* cubic InSrBa (F-43m, No. 216): HSE03 density of states N(E) averaged over approximately E_F ± 0.2 eV 1.357 states/eV per atom, mean Fermi speed 2.048 10⁵ m/s
* Be2Hf (P6/mmm), (11-20) surface, 5.7 Å film: HSE06 density of states N(E) averaged over approximately E_F ± 0.2 eV 0.475 states/eV per atom